- Ti6GeSi2 in P-62m: r2SCAN volume-specific absorption cross-section σ_abs/V of a small sphere in H₂O (400–700 nm) 15 μm²/μm³, volume-specific absorption cross-section σ_abs/V of a small sphere in H₂O (700–1350 nm) 3.9 μm²/μm³
- Pb3Ga2Cl8 in C2/m: r²SCAN+rVV10 average QTAIM atomic volume of Pb 24.1 Å³, average QTAIM atomic volume of Ga 24.2 Å³, average QTAIM atomic volume of Cl 34.8 Å³